First-principles data

Zr2TaB6 in P6/mmm, face: (0 0 1) by DFT (r2SCAN) → surface energy of the most stable (001) termination 3.29 J/m2
LaNi2Ge2 in No. 139, face: (0 0 1) by DFT (r2SCAN) → surface energy of the most stable (001) termination 0.87 J/m2, work function of the most stable (001) termination 2.26 eV
Ti2SnC MAX phase in P63/mmc, face: (0 0 1) by DFT (r2SCAN) → surface energy of the most stable (001) termination 1.30 J/m2, work function of the most stable (001) termination 5.04 eV
Ba3Y2O6 in I4/mmm by DFT (r2SCAN) → surface energy of the most stable (001) termination 0.666 J/m2